{"formula": "hydroxylated α-cristobalite SiO₂(101) (single silanols, 4.9 OH/nm²)", "case": "C atom (in C7H9O2Si; bonded to 3 H and O) of the adsorbed product of the step O-SiPh(OMe)2* + H2O → O-SiPh(OH)(OMe)* + MeOH (earlier: SiPh(OMe)3 binds at O-H and loses OMe as MeOH), adsorbate coverage of 0.61 per nm²", "xc": "r2SCAN on r2SCAN+rVV10 geometries", "remark": "the product may have lower forms", "Bader effective charge of carbon in the ground state [e]": 0.48, "final-state Bader charge of C, including the core-hole charge [e]": -0.58, "core-hole-induced increase in the adsorbate's Bader electron count (overestimates CT)": 0.07}